compound; symmetry; theory; remark; alloy formation enthalpy from the R-3m parent compounds RhTeS2 and IrTeS2 [meV per atom]
RhIr2Te3S6; C2/m, monoclinic; HISS; doubtful: the cell and its end members may not have kept one structure; 0.600